DFT results

amorphous InGaZnO_x (In/Ga/Zn molar ratio 1/3/6), In atom (neighbours O at 2.10, 2.12, 2.16, 2.19 and 2.35 Å; nearest metal Ga at 2.87 Å; 3.74 Å from the defect) at an O vacancy (charge +2; the missing O was bonded to 2 Ga and 1 Zn; nearest metals Ga at 1.8 Å, Zn at 2.0 Å, Ga at 2.7 Å, Zn at 3.0 Å and Zn at 3.5 Å)
functional: LAK on r²SCAN geometries
remark: such values missed their lab check, which had only other elements; a learned potential made the glass; includes a lasting rearrangement of the glass
C_Q (e²qQ/h) of ¹¹⁵In: -122 MHz
quadrupole asymmetry parameter η: 0.68

clean NiAl(110), F atom (bonded to Mo, and to Al of the surface; F-Mo 2.21 Å, F-surface Al 1.78 Å; one of 2 alike) of intact adsorbed MoF6, coverage 1.08 per nm²
functional: r²SCAN+rVV10
remark: partly dissociated, with a bond stretched by over 18%
height h above the top non-H atom of the adsorbate-free slab: 1.8 angstrom

zirconium dioxide [Pca2_1], interstitial Zn atom (Zn_i)
functional: DD-RSH-CAM
remark: this charge state isn't settled
nearest-neighbour Zn–O distance, charge state +2: 1.91 angstrom
nearest-neighbour Zn–O distance, charge state 0: 1.96 angstrom
nearest-neighbour Zn–O distance, charge state -1: 2.00 angstrom
nearest-neighbour Zn–O distance, charge state -2: 1.98 angstrom

beta-silicon nitride, interstitial Zn atom (Zn_i), charge +2, no free-carrier scattering, 1e20 defects/cm³
functional: r²SCAN + T-matrix and Boltzmann transport
remark: this method missed its lab check on dopants that give free carriers; the defect's scattering is probably a little low; this method makes the pure crystal's conductivity far too high; rough, as an atom is too loosely held to be harmonic
phonon thermal conductivity normal to the c-axis at room temperature: 92.2 W/(m·K)
κ_ph(300 K) along c: 207 W/(m·K)

silicon (100) surface in the 2×1 reconstruction with one fluorine atom at each end of every dimer, etch step (*Si)2(*SiF)Si• + HCl(g) → (*Si)2(*SiF)SiCl + H(g) (the dangling bond taking Cl from HCl), 1.18 nm² cell
functional: r²SCAN+rVV10
remark: its k-points omit Γ, so the gap may be too wide
E_HOMO − E_vac of the slab before reaction: -6.46 eV
energy of the lowest unoccupied state of the initial slab, referenced to vacuum: -5.38 eV
highest occupied orbital energy ε_HOMO of the slab relative to E_vac (post-step, any volatile product removed): -6.68 eV

CdTe [F-43m], perfect 60° dislocation, Burgers vector 1/2⟨110⟩, line along ⟨110⟩, glide plane (111), core structure: glide set, with a 5/7 ring and a single period, dipole array with cores 22 Å apart
functional: dielectric-dependent r²SCAN hybrid on r²SCAN geometries
remark: the same calculation in r2SCAN missed its lab check; depends a little on where the elastic correction puts the line; the structures' cores lie at unlike spacings
core energy relative to the lowest-energy core structure in r2SCAN, average of the Cd and Te cores: 0.040 eV/Å

the reaction CF3C(O)CC(O)CF(O)O* → CF3C(O)CC(O)CFO* + O* on Cu(111)
functional: rev-vdW-DF2
remark: not checked against measurements
ΔE_rxn (species adsorbed separately): -0.27 eV

SiMe2(NMe2)2 adsorbed on bare CoSi2(111), ending in a Si-Co-Si trilayer, coverage 0.91 per nm², intact
functional: rev-vdW-DF2
remark: not checked against measurements
ΔE_ads (negative means binding): -1.05 eV

the fcc Cu(111) / D022 Al3V(112) junction, listed from the bottom up, matched at 19:4 surface cells, strained by up to 2%, each crystal's close-packed rows turned from the last one's by 23°
functional: r2SCAN meta-GGA
remark: an idealized interface
Cu–Al3V interlayer spacing (Cu bottom, Al3V top): 2.19 angstrom
minimum Cu-Al interatomic distance, lower Cu to upper Al3V: 2.38 angstrom
minimum Cu-V interatomic distance, lower Cu to upper Al3V: 2.42 angstrom

α-PdCl2(110), reaction Pd* + 2 Cl* + 2 CO(g) → Pd vacancy + PdCl2(CO)2(g) at a top Pd atom (originally bonded to 4 Cl), 1.55 nm² cell
functional: r²SCAN+rVV10
remark: not checked against measurements
overall reaction energy per atom removed: 1.93 eV

cyclo[CH(SiH)CHCHCHCH]* decomposition to (Cp)* and SiH* over Si-terminated TiSi(210) (indexed with b < c < a)
functional: rev-vdW-DF2
Si-C bond length in the transition state (breaking bond): 3.04 angstrom
abs(ν_imag) at the TS, rigid slab: 26 cm-1
total net Bader charge of the adsorbed species in the TS geometry: -0.71 e
zero-point vibrational energy correction to the forward reaction barrier: -0.05 eV

Al12Mo [Im-3], r2SCAN structure
functional: PBEsol + Boltzmann transport with a constant mean free path
remark: not checked against measurements
orbital contribution to the transverse MR ratio (3-axis avg., B·λ = 100 T·nm): 4.4 %
orbital contribution to the transverse MR ratio (3-axis avg., B·λ = 1000 T·nm): 110 %
longitudinal orbital magnetoresistance Δρ/ρ at Bℓ = 100 T nm, averaged over three axes: 2.5 %
longitudinal orbital magnetoresistance Δρ/ρ at Bℓ = 1000 T nm, averaged over three axes: 39 %

gas-phase dissociative ionization e⁻ + MoO2Cl2(NHMe2) → MoOCl2(NHMe2)⁺ + O + 2 e⁻
functional: r²SCAN-D4//ωB97X-D3(BJ)
remark: not checked against measurements
thermodynamic threshold energy at 0 K: 12.95 eV

initially bare MgO(100) after substitution of 2.8 O per nm², each by 2 Cl, 1.41 nm² cell
functional: r²SCAN+rVV10
remark: a rebuilt layer, which a real surface needn't reach; from a provisional projection
ICOHP(Cl-Mg), mean for added Cl bonded to 2 Mg: -1.43 eV
ICOBI bond index of the Cl–Mg bonds, averaged over added Cl with Mg coordination number 2: 0.19

bixbyite In2O3 [Ia-3], N on O's site next to Si on In's site, charge 0, C1 symmetry, local vibrational mode: the highest of 7 found about its light atoms, shared by the defect's Si and N
functional: RPBE at r²SCAN's lattice
remark: its lab check passed, but had no case like this; the structure may be metastable in r2SCAN
harm. freq.: 869 cm-1

Ga in place of one Si atom 1.9 Å below the Si-terminated PtSi(011) surface, axes b < a < c
functional: BEEF-vdW on rescaled rev-vdW-DF2 geometries
remark: the same calculation in rev-vdW-DF2 missed its lab check on pure metals
Ga-on-Si defect formation energy E_f (chemical potentials: gas-phase GaH3 − 3/2 H2 for Ga, elemental solid for Si): -1.37 eV
segregation energy ΔE_seg referenced to a like site 5.1 Å beneath the surface (negative values favour this site): 0.23 eV

solid Rh2(C14H18)(CO)4 (C14H18 has SMILES CC1=C(C)C2=C(C)C(C)=C(C)C2=C1C), molecular crystal, space group P21/c, 4 formula units per primitive cell
functional: PBE0-D4//rev-vdW-DF2
remark: the same calculation in rev-vdW-DF2 missed its lab check on differences between like compounds
static sublimation energy without vibrational contributions: 113.8 kJ mol⁻¹
Δ_subH at 298 K (approximated by static Δ_subE − 2RT): 108.8 kJ mol⁻¹
dispersion component (D4) of the static energy of sublimation: 124.2 kJ mol⁻¹

amorphous Si2N2O, reaction Si-O + NH3 → Si-NH2 + H-O of one molecule with one Si-O bond, at one 1.61 Å bond picked as typical, with the attacked Si bonded to 1 O and 3 N, and the leaving O to 2 Si at an angle of 163° to the bond, at the transition state
functional: r²SCAN+rVV10
remark: a learned potential made the glass; the highest of 2 saddles; a higher saddle may lie on the way
imaginary frequency (rest of the glass fixed): 645 cm-1
internuclear distance r between the attacked silicon and the leaving oxygen: 1.89 angstrom
Si–N_mol distance at the attacked Si: 1.85 angstrom
distance d(N–H) between the molecule's N and the H being transferred: 1.58 angstrom
O(leaving)–H(transferred) distance: 1.07 angstrom

OH-terminated amorphous SiO2 (4.1 OH nm⁻²), reaction Ru(cymene)(chd) → Ru(cymene)* + chd (with further changes of bonds; Ru(cymene)(chd) = (1,3-cyclohexadiene)(p-cymene)ruthenium), 1.45 nm² cell, gas at 10 Pa
functional: transition-state theory on r²SCAN+rVV10
remark: this method missed its lab check on sticking probabilities; a lower path may exist; one patch of a glass that a learned potential made; other bonds change too; the adsorbed product is no minimum; the products lie above the transition state; the saddle may be that of another motion; the slab has a lower form; with estimated vibrations
log10 of the net rate per site in s⁻¹ at 150 °C, ignoring competing reactions: -10.8
log10 of the net rate per site in s⁻¹ at 250 °C, ignoring competing reactions: -8.9
log10 of the net rate per site in s⁻¹ at 350 °C, ignoring competing reactions: -7.7
log10 of the net rate per site in s⁻¹ at 450 °C, ignoring competing reactions: -6.9

(3-dimethylaminopropyl)dimethylindium adsorbed on hydroxylated wurtzite ZnO(0001), with 5.6 bridging OH per nm², coverage 0.92 per nm², intact
functional: HSE06-D3//r²SCAN+rVV10
remark: not checked against measurements; partly dissociated, with a bond stretched by over 18%; the slab has an unscreened polarization field; a bond of the surface opens
ΔE_ads (negative means binding): -2.00 eV

WF2Cl3 + Cl⁺ + 2e⁻ channel in the electron ionization of gas-phase WF2Cl4
functional: ωB97M-V//ωB97X-D3(BJ)
remark: not checked against measurements
thermodynamic threshold energy at 0 K: 15.17 eV

CH3Cl* on mixed Ru/Si-terminated RuSi(110) (CsCl structure)
functional: rev-vdW-DF2
remark: this method missed its lab check
binding energy to the surface (negative if bound): -0.48 eV
E_form (ref. CH4(g), HCl(g), H2(g)): 0.37 eV

amorphous InGaZnO4 quenched at 3 K/ps, Ga atom (neighbours O at 1.90, 1.93, 1.94, 1.98 and 1.98 Å; H at 2.11 Å; nearest metal Ga at 2.98 Å; 2.11 Å from the defect) at interstitial H (charge 0; as H on metal; nearest metals Zn at 1.7 Å, Ga at 2.1 Å, Ga at 2.6 Å, In at 2.9 Å and In at 3.3 Å)
functional: LAK on r²SCAN geometries
remark: a learned potential made the glass; the structure isn't a minimum in HSE06; this form is never the stable one in HSE06
local s spin magnetization inside the PAW sphere: -0.004 electrons
n_p↑ − n_p↓ within the atomic PAW sphere: -0.001 electrons
local d spin magnetization in the PAW sphere: 0.009 electrons

an isolated pair of neutral La and W atoms, lowest electronic state found, head-on collision, by centre-of-mass energy
functional: scalar-relativistic MP2
remark: not checked against measurements
r_min at 1000 eV: 0.758 angstrom

protolytic cleavage of a ligand from TiBr4 by HN(CH3)2 yielding Ti(N(CH3)2)Br3 and HBr in the gas phase
functional: ωB97M-V//ωB97X-D3(BJ)
remark: this method missed its lab check on transition metals' reaction enthalpies
enthalpy of reaction at 298 K: 21.3 kJ mol⁻¹
Gibbs free energy of reaction at 100 °C and 1 bar: 21.8 kJ mol⁻¹
Gibbs free energy of reaction at 200 °C and 1 bar: 21.9 kJ mol⁻¹
Gibbs free energy of reaction at 300 °C and 1 bar: 21.9 kJ mol⁻¹
Gibbs free energy of reaction at 400 °C and 1 bar: 21.8 kJ mol⁻¹

the reactant complex of the gas-phase protolysis WF6 + HN(CH3)2 → W(N(CH3)2)F5 + HF, singlet
functional: ωB97X-D3(BJ)
W–F separation for the bond that undergoes scission in the reaction: 1.88 angstrom
bond order (Mayer) of the W–F bond broken on going from reactants to products: 0.98
H–N separation for the bond that undergoes scission in the reaction: 1.02 angstrom
bond order (Mayer) of the H–N bond broken on going from reactants to products: 0.95
tungsten–nitrogen distance for the bond that the reaction forms: 2.32 angstrom
Mayer bond order of the W–N bond formed in the reaction: 0.50

bare Ru(0001), tetrakis(dimethylamido)hafnium adsorbed on a full inhibitor layer of butanal (bound by butanal → C4H7O* + ½ H2; 3.8 per nm²), 1.57 nm² cell
functional: transition-state theory on optB88-vdW//r²SCAN+rVV10
remark: not checked against measurements; with estimated vibrations
k_B T² d ln k_des/dT for molecular desorption at 250 °C: 0.83 eV
150 °C rate constant for desorption as the intact molecule, as log10(k/s⁻¹): 9.2
250 °C rate constant for desorption as the intact molecule, as log10(k/s⁻¹): 11.1
350 °C rate constant for desorption as the intact molecule, as log10(k/s⁻¹): 12.4

the aqueous oxidation of the Si-Si bond of Si(SiH3)(OH)2-SiH3 (a cluster model of silicon) by H2O2 with F⁻, 3 further explicit waters, etchant at 1 mol/L, its parts already together, multistep oxidation
functional: LC-ωPBE-D3(BJ)/SMD//B3LYP-D4
remark: this method missed its lab check; the change with temperature is unreliable
lg(k/s⁻¹) per bond from Eyring theory at 80 °C and c(preassociated etchant) = 1 mol/L: -0.3

AlZr [Cmcm], migration of a lattice Zr atom into a neighboring V_Zr site, 3.37 Å jump with fractional vector 1, 0, 0
functional: r²SCAN + a wind-force scattering model
remark: this method missed its lab check; the calculated sign isn't robust; its sign is often wrong in transition metals
wind effective valence times resistivity, K, with the current parallel to the atomic jump (negative sign for a wind force along the electron flow): 2 uOhm cm

clean Si(001)-2×1 with a single Sb atom immediately beneath the site, reaction PH3(g) → PH2* + H* (dissociative adsorption) at the two atoms of one dimer (bare Si and bare Si), 2.36 nm² cell
functional: rev-vdW-DF2//r²SCAN+rVV10
remark: r2SCAN+rVV10 missed its lab check on barriers
energy barrier measured from the adsorbed state: 0.76 eV
energy of the transition state above the separated reactants: -0.33 eV
ΔE‡_rev: 1.58 eV

NiCl2(10-14), ligand transfer Cl* + CF3COOH → CF3COO* + HCl, which hands CF3COO to a top Ni atom (originally bonded to 5 Cl), 1.44 nm² cell
functional: transition-state theory on r²SCAN+rVV10
remark: this method missed its lab check on barriers; a lower path may exist; the products lie above the transition state
log10 of the rate of passing over the activation barrier in s⁻¹ per available site, gas reactant at 1 Torr, 150 °C: 0.2
log10 of the rate of passing over the activation barrier in s⁻¹ per available site, gas reactant at 1 Torr, 250 °C: 0.2
log10 of the rate of passing over the activation barrier in s⁻¹ per available site, gas reactant at 1 Torr, 350 °C: 0.2
common logarithm of the elementary-step rate constant in s⁻¹ at 150 °C, referenced to the adsorbed state: 2.1
common logarithm of the elementary-step rate constant in s⁻¹ at 250 °C, referenced to the adsorbed state: 4.1
common logarithm of the elementary-step rate constant in s⁻¹ at 350 °C, referenced to the adsorbed state: 5.6

an adlayer of CH3O on Ir(111), 1.03 nm² cell
functional: optB88-vdW//rev-vdW-DF2
average formation energy per adsorbate at a coverage of 8.7 nm⁻², relative to gas-phase CH4, H2O and H2: 1.19 eV
average formation energy per adsorbate at a coverage of 9.7 nm⁻², relative to gas-phase CH4, H2O and H2: 1.33 eV
average formation energy per adsorbate at a coverage of 10.7 nm⁻², relative to gas-phase CH4, H2O and H2: 1.48 eV